First-principles data

## aqueous half-reaction [MoOF4(OH)]²⁻ + H⁺ + e⁻ ⇌ [MoF4(OH)2]²⁻
r²SCAN-D4/SMD//B3LYP-D4 with 12 explicit outer waters results
remark: the method's mean absolute error on like measurements is 0.30 V
standard reduction potential vs. SHE: -0.54 V

## the reaction Ni(iPr-dad)2(g) + 2 SiH3CH3(g) → NiSi2(s) + 8/3 CH3C(CH2)NH2(g) + 4/3 CH2CNH(g) + 11/3 C2H4(g) + 10/3 H2(g), iPr-dad: 1,4-diisopropyl-1,4-diazabutadiene
ωB97M-V with measured sublimation enthalpies and rev-vdW-DF2's formation energy of the solid results
remark: this method missed its lab check
heat of reaction at 298 K (ΔH): 4.31 eV